DFT results

In experiments on bulk HfO2 (amorphous), the band gap is 5.7 eV (electron energy loss spectroscopy).
Q: What does GW (G0W0@r2SCAN) give for the (101) surface of HfO2 (P42/nmc) (8.8 Å film)?
A: The calculated band gap is 6.65 eV.

Task: estimate the HSE06 result for a Se substitutional on vanadium (Se_V) in Ca1 O5 V2 (#59) (1 in every 8 substituted) (remark: doubtful: it includes the strain energy of another functional's geometry).
Answer: substitution energy 7.42 eV

Task: estimate the rev-vdW-DF2 result for As1 Bi2 La4 N2 (#12).
Answer: density of states within about 0.4 eV of the Fermi level 0.346 states/eV per atom

Task: estimate the LDA result for a vanadium substitutional on W (6-fold site) in C5 Mo4 Si1 W2 (#156) (16.7% V doping).
Answer: density of states within about 0.4 eV of the Fermi level 0.376 states/eV per atom

Q: What does r2SCAN give for the Ba1 Mg1 O2(010) surface (#62) (8.7 Å thick film)?
A: The calculated smallest direct gap is 2.631 eV.

Q: What does r2SCAN+rVV10 give for the neutral O interstitial (O_i) in Ga3 Zn1 Zr2 (#166) (24-atom supercell, referenced to the pure elements)?
A: The formation energy is -1.91 eV.

Task: estimate the mBEEF result for the Nb2 W5(10-11) surface (#166) (7.6 Å thick film).
Answer: work function 3.95 eV

Q: What does WC give for the (100) surface of BeCN2 (I-4m2) (5.9 Å film)?
A: The electron affinity is 1.94 eV.

Q: What does PBEsol give for the Pt1 Rh2 V3(110) surface (#123) (3.8 Å thick film)?
A: The calculated band gap is 0.00 eV.

Task: estimate the LDA (VWN) result for In2 La1 Pd4 (#139).
Answer: density of states within about 0.4 eV of the Fermi level 0.435 states/eV per atom

Task: estimate the rev-vdW-DF2 result for a nanosheet of Se6 Sn2 V1 (#12) (2 monolayers).
Answer: work function 5.63 eV

Q: What does AM05 give for Cr2 Ta5 V1 (#139)?
A: The density of states within about 0.4 eV of the Fermi level is 1.253 states/eV per atom.

Q: What does PBEsol give for Cs2CoSe2F (P-3m1) (remark: doubtful)?
A: The hole mass (harmonic mean over directions) is 2.056 m_e.

Q: What does HSE06 give for a F substitutional on O (F_O) (next to 2 Ge) in Al1 Ge1 O5 Y1 (#55) (1 in every 20 substituted) (remark: doubtful: it includes the strain energy of another functional's geometry)?
A: The substitution energy is 1.91 eV.

Task: estimate the r2SCAN result for N9 Ta8 V1 (#9) (intermediate pair) (remark: doubtful: the cell, or its vacuum, may be too small for this result).
Answer: interaction energy of the pair (negative for attraction) -0.063 eV

Task: estimate the PET-OMAD-S (machine-learned potential) result for Ir1 Mg1 Zn1 (#107) (remark: without LO-TO splitting).
Answer: highest zone-center phonon frequency 309 cm-1

Task: estimate the rev-vdW-DF2 result for the (100) surface of HfGeTe (P4/nmm) (7.7 Å film).
Answer: calculated band gap 0.00 eV

Q: What does r2SCAN give for a neutral Al vacancy (V_Al) in Al1 Fe1 Si1 (#107) (27-atom supercell, referenced to the pure elements)?
A: The formation energy is 1.12 eV.

Task: estimate the PET-OMat-S (machine-learned potential) result for As2 Au3 Ba6 Sb1 (#71).
Answer: formation energy -0.94 eV/atom

Task: estimate the rSCAN result for an As substitutional on O (As_O) in hexagonal lithium peroxide (#194) (25% As doping).
Answer: calculated gap between filled and empty levels 0.000 eV

Q: What does LDA give for the Cu2 Se1 Si1 Te2(110) surface (#36) (12.1 Å thick film)?
A: The electron affinity is 4.80 eV.

Q: What does r2SCAN give for the Co3 Cr1(100) surface (#139) (3.5 Å thick film)?
A: The work function is 4.13 eV.

Task: estimate the HSE06 result for the (11-20) surface of PrAlH6 (R-3m) (12.6 Å film).
Answer: ionization energy 6.18 eV

Q: What does LDA give for a neutral U vacancy in UAs (Pm-3m) (32-atom cell, As-rich) (remark: doubtful: it includes the strain energy of another functional's geometry)?
A: The formation energy is -0.62 eV.